DFT results

Compound; Space group; Method; Result
tetragonal ordered CdTe0.25Se0.5S0.25; I-42m; r2SCAN with spin-orbit coupling; "split-off energy of the valence edge in r2SCAN 0.425 eV; spin splitting at the valence edge in r2SCAN 0.000 meV; linear coefficient of the valence edge's spin splitting in r2SCAN 0.02 eV Å; share of Rashba's pattern in the valence edge's spins in r2SCAN 0.00 %; spin splitting at the conduction edge in r2SCAN 0.000 meV"
monoclinic ordered AgInTe1.5S0.5; C2; r2SCAN with spin-orbit coupling; "split-off energy of the valence edge in r2SCAN 0.483 eV; spin splitting at the valence edge in r2SCAN 8 meV; linear coefficient of the valence edge's spin splitting in r2SCAN 0.51 eV Å; share of Rashba's pattern in the valence edge's spins in r2SCAN 75 %; share of the valence edge's spins on one axis in r2SCAN 71 %"
monoclinic CdHg2S3; Cc; r2SCAN with spin-orbit coupling; "split-off energy of the valence edge in r2SCAN 0.062 eV; spin splitting at the valence edge in r2SCAN 0.000 meV; linear coefficient of the valence edge's spin splitting in r2SCAN 0.08 eV Å; share of Rashba's pattern in the valence edge's spins in r2SCAN 96 %; share of the valence edge's spins on one axis in r2SCAN 52 %"
tetragonal ordered Mg0.5Cd0.5Se; P-4m2; r2SCAN with spin-orbit coupling; "split-off energy of the valence edge in r2SCAN 0.360 eV; spin splitting at the valence edge in r2SCAN 0.000 meV; linear coefficient of the valence edge's spin splitting in r2SCAN 0.02 eV Å; share of Rashba's pattern in the valence edge's spins in r2SCAN 0.00 %; spin splitting at the conduction edge in r2SCAN 0.000 meV"
tetragonal ordered MgSn0.5Ge0.5P2; I-4; r2SCAN with spin-orbit coupling; "split-off energy of the valence edge in r2SCAN 0.072 eV; spin splitting at the valence edge in r2SCAN 0.000 meV; linear coefficient of the valence edge's spin splitting in r2SCAN 0.00 eV Å; share of Rashba's pattern in the valence edge's spins in r2SCAN 0.00 %; spin splitting at the conduction edge in r2SCAN 12 meV"